DFT results

GeSe2 with an amorphous structure, reaction Ge-Se + NH3 → Ge-NH2 + H-Se of one molecule with one Ge-Se bond, mean value for 3 representative bonds by r²SCAN+rVV10 (remark: this method missed its lab check on reaction energies; a learned potential made the glass) -> reaction energy (from the free gas and the empty glass, negative if favourable) 0.82 eV
gas-phase reaction Hf(MeCp)2(CH3)2 + SiF(OH)(OSiH3)2 → Hf(OSiF(OSiH3)2)(MeCp)2(CH3) + CH4, second reactant: a molecular model of a silanol beside a fluoride; surface modeled: silica by transition-state theory with Eckart tunneling on ωB97M-V//ωB97X-D3(BJ) (remark: not checked against measurements; overstated, as the saddle lies below the reactants) -> log10 of the rate constant in cm³ molecule⁻¹ s⁻¹ (100 °C, high-pressure limit) -18.7, log10 of the rate constant in cm³ molecule⁻¹ s⁻¹ (200 °C, high-pressure limit) -18.6, log10 of the rate constant in cm³ molecule⁻¹ s⁻¹ (300 °C, high-pressure limit) -18.5, log10 of the rate constant in cm³ molecule⁻¹ s⁻¹ (400 °C, high-pressure limit) -18.4
an O vacancy holding one H in amorphous In-Sn oxide (In:Sn = 9:1), mean over sites by HISS (remark: a learned potential made the glass; not checked against measurements; some of its traps are shallow in r2SCAN, and may ionise in a larger cell; leaves out sites that trap nothing; at some sites another trap is over 1 eV lower) -> transition level below conduction band (+1/-1) -1.29 eV, transition level below conduction band (+1/-1, after any downhill hop at each charge) -1.30 eV
a-In–Ga–Zn–O with cation ratio In:Ga:Zn = 5:1:6, O atom (bonded to 3 In and 1 Zn; 3.17 Å from the defect) at an O vacancy with one H 2.0 Å away (charge -1; as H on metal; the missing O was bonded to 1 In, 1 Ga and 1 Zn; the metals nearest to the vacant site are Zn at 1.6 Å, Ga at 1.7 Å, In at 2.3 Å, Zn at 3.4 Å and In at 3.4 Å) by HSE06 on r²SCAN geometries (remark: such values missed their lab check; a learned potential made the glass; it may ionize in a larger cell; metals trap two of the electrons, and in HSE06 such forms are almost never as stable as charge +1) -> quadrupole coupling C_Q of ¹⁷O 2.16 MHz
(10-10)-oriented β-Si3N4 with 4.5 NH2 and 4.5 NH surface species per nm², band of the scissor of NH2 bonded to Si (mixed with the scissor of NH2 bonded to Hf and Si; the higher in wavenumber of 2 such; one mode per cell) at the reacting site after the step N-H* + Hf(NMe2)4 → N-Hf(NMe2)3* + HNMe2, A_cell = 1.3 nm² by rev-vdW-DF2 (remark: such values missed their lab check in r2SCAN+rVV10; the product may have lower forms) -> harmonic wavenumber 1554 cm-1
zircon-type ZrSiO4, Cl interstitial defect (Cl(i)) by DD-RSH-CAM (remark: a lower state may be missing; a charge may not be stable; a further charge may be stable; the carriers may be the host's own; this method missed its lab check) -> lowest stable charge -3 e
substitutional Cu on the Si site at the Si-terminated CoSi2(111)/N-terminated WC-type TaN(0001) coincidence interface, 0.86 nm² of interface per solute atom, surface cell ratio 7:12, relative rotation 10.9°, residual TaN strain -2.2% / -2.2% by DFT-PBEsol (remark: the same calculation in r2SCAN missed its lab check; an idealized interface, with no sites tried inside the TaN; a lower structure may exist; the clean interface may be only metastable; the conductor would break within itself first; the fracture surfaces are metastable) -> Rice-Wang change in the work of separation per solute atom (negative if embrittling) (solute on the CoSi2 fracture surface) 0.78 eV
amorphous HfO2 with 6.7 F per nm², surface Hf atom (bonded to 4 O and 2 F, and to Cl of the adsorbate; 3.2 Å below the adsorbate-free surface's top heavy atom) beside intact adsorbed HfCl4, coverage 0.84 per nm² by r²SCAN ΔSCF on r²SCAN+rVV10 geometries (remark: its lab check passed, but had no case like this; one small patch, and a learned potential made the glass; the surface is metastable, as it has a lower form; a bond of the surface opens; less sure for a transition metal in a compound) -> core-level Hf 4f7/2 binding-energy shift (relative to the substrate's own line) 0.82 eV, initial-state part of the Hf 4f7/2 shift (relative to the substrate's own line) 0.73 eV, final-state (screening) part of the Hf 4f7/2 shift (relative to the substrate's own line) 0.09 eV
wurtzite AlN (P63mc), Ca on Al's site, charge 0, spin 1/2, about Cs symmetry, nucleus: N with 3 Al at 1.90 to 1.94 Å and 1 Ca at 2.22 Å, with the most spin by PBEsol on HSE06 geometries -> isotropic ¹⁴N hyperfine coupling a 14.6 MHz, axial ¹⁴N hyperfine coupling b (A∥ = a + 2b) 24.9 MHz, quadrupole coupling eQVzz/h of ¹⁴N 3.15 MHz, net spin on the atom (in its Voronoi cell) 0.530 electrons
gas-phase reaction IrCl3 → IrCl2 + Cl by a collision-limit estimate on ωB97M-V//PBE0-D3(BJ) with Lindemann falloff (remark: not checked against measurements; spin-orbit coupling is treated only roughly) -> log10 of an upper bound on the rate constant in s⁻¹ (300 °C, in 100 Pa of N2) -8.1
In3AlAs4 (P-43m), substitutional Sr on the Al site (Sr(Al)), chemically ordered alloy by r²SCAN+rVV10 with HSE06 band edges + a polaron self-interaction correction (remark: spin-orbit coupling matters here, and is left out; may be too deep; this method missed its lab check) -> transition level above valence band (0/-1) 0.38 eV, transition level below conduction band (0/-1) 0.66 eV
homogeneous gas-phase protolytic reaction between Sn(OH)Cl3 and H2O producing Sn(OH)2Cl2 and HCl by transition-state theory with Eckart tunneling on ωB97M-V//ωB97X-D3(BJ) (remark: this method missed its lab check on rates) -> log10 of the reaction probability per collision (100 °C, high-pressure limit) -12.0, log10 of the reaction probability per collision (200 °C, high-pressure limit) -10.5, log10 of the reaction probability per collision (300 °C, high-pressure limit) -9.5, log10 of the reaction probability per collision (400 °C, high-pressure limit) -8.8
sapphire (aluminum oxide), O vacancy defect neighboring substitutional Ca on the Al site (Vac(O)–Ca(Al)), 0 charge state, S = 1/2, symmetry close to C1 by DFT-HSE06 -> net spin on all the Al atoms 0.53 electrons, net spin on all the Ca atoms 0.18 electrons, net spin on all the O atoms 0.29 electrons
GaAl3P4 (P-43m), substitutional Li on the Ga site (Li(Ga)), ordered alloy, elemental reference states for all atomic chemical potentials by rev-vdW-DF2 with HSE06 band edges (remark: not checked against measurements) -> formation energy with Fermi level in mid gap 1.40 eV, most stable charge with Fermi level in mid gap -2 e
F on O's site in amorphous In-Zn oxide (In:Zn = 1:5) by DFT-r2SCAN (remark: a learned potential made the glass; not checked against measurements; a lower hop is often missed; one hop doesn't show how mobile it is; the sites that gave a value needn't be typical) -> standard deviation over sites of the lowest single-hop barrier (charge +1, F moves to another place) 0.42 eV
iridium monosilicide (Pnma), Au solute, element-rich limits at μ_i = μ_i(pure element) or where a vacancy formation energy reaches zero, other compounds neglected by PBEsol on r²SCAN geometries (remark: not checked against measurements) -> equilibrium activation energy of diffusion as an interstitial, from its most stable site (Ir-rich) 3.15 eV, equilibrium activation energy of diffusion as an interstitial, from its most stable site (Si-rich) 4.60 eV